First-principles data

We ran WC on Lu₄PdCd (F4̄3m) (remark: doubtful: it includes the strain energy of another functional's geometry) and found that its energy of formation is -0.46 eV per atom.
When SnGeS2Se2 (Pm) is calculated with PBE+D3(BJ), the energy of formation is -0.32 eV per atom.
When Hf₂SnGeO₈ (P2/m) is calculated with PBEsol, the energy of formation is -2.67 eV per atom.
We ran rev-vdW-DF2 on TaMoRe₂ (P2/m) (remark: doubtful: it includes the strain energy of another functional's geometry) and found that its energy of formation is -0.06 eV per atom.
When HfTi₂SiO₈ (Pm) is calculated with PBE (remark: doubtful: it includes the strain energy of another functional's geometry), the energy of formation is -2.90 eV per atom.
We ran SevenNet-0 (machine-learned potential) on orthorhombic ZnSnN2 (Pna21) and found that its energy of formation is -0.01 eV per atom.
We ran PBEsol on GaVO₄ (I4̄m2) (remark: doubtful: it includes the strain energy of another functional's geometry) and found that its energy of formation is -2.00 eV per atom.
We ran r2SCAN on TiV2NbO8 (Pm) (remark: doubtful: it includes the strain energy of another functional's geometry) and found that its energy of formation is -2.82 eV per atom.
We ran PET-MAD-S 1.6 (machine-learned potential) on GePb₆C₇ (R3m) (remark: doubtful: it includes the strain energy of another functional's geometry) and found that its energy of formation is 1.29 eV per atom.
We ran r2SCAN on RuNi₃Ge₄ (Pm) (remark: doubtful: it includes the strain energy of another functional's geometry) and found that its energy of formation is -0.28 eV per atom.
We ran r2SCAN on Ta₂TiW₂C₅ (C2/m) and found that its energy of formation is -0.47 eV per atom.
We ran r2SCAN on W₃MoSe₄Te₄ (Pmm2) (remark: doubtful: it includes the strain energy of another functional's geometry) and found that its energy of formation is -0.35 eV per atom.
When Ge₄Si₃C (Pm) is calculated with rev-vdW-DF2, the energy of formation is 0.31 eV per atom.
When ordered Sc₀.₅In₀.₅N (P3m1) is calculated with PBE, the energy of formation is -0.78 eV per atom.
We ran PET-OMAD-S (machine-learned potential) on CdHg4S5 (R3m) and found that its energy of formation is -0.28 eV per atom.
When Hf2AuCuSi4 (P-4m2) is calculated with PET-MAD-S 1.6 (machine-learned potential), the energy of formation is -0.42 eV per atom.